Computed values

Calculations on the polar dissociation of an isolated GeCl2(C2H4) molecule to GeCl(C2H4)⁺ and Cl⁻ by electron impact with r2SCAN-D4//ωB97X-D3(BJ) (remark: not checked against measurements) yield a thermodynamic threshold energy at 0 K of 7.23 eV.
With B2GP-PLYP-D3(BJ)//ωB97X-D3(BJ), we obtain for the gas-phase dissociative electron attachment e⁻ + GeH3(iPr) → GeH2(iPr) + H⁻ (remark: not checked against measurements) a thermodynamic threshold energy at 0 K of 3.01 eV.
With B2GP-PLYP-D3(BJ)//ωB97X-D3(BJ), we obtain for the gas-phase dissociative electron attachment e⁻ + GeH3(SiMe3) → GeH3 + SiMe3⁻ (remark: not checked against measurements) a thermodynamic threshold energy at 0 K of 2.49 eV.
With B2GP-PLYP-D3(BJ)//ωB97X-D3(BJ), we obtain for the gas-phase dissociative ionization e⁻ + InMe3(NH3) → InMe2(NH3) + CH3⁺ + 2 e⁻ (remark: not checked against measurements) a thermodynamic threshold energy at 0 K of 12.55 eV.